First-principles data

When Ca10(AsO4)6(CO3) (P1) is calculated with r2SCAN, the CBM effective mass is 0.52 m0.

When YMoB4 (Pbam) is calculated with r2SCAN, the CBM effective mass is 0.57 m0.

When Cs2UTeI5 (I4mm) is calculated with r2SCAN+U, the CBM effective mass is 4.70 m0.

When quadruple perovskite LaMn3Cr4O12 is calculated with r2SCAN+U, the CBM effective mass is 17.00 m0.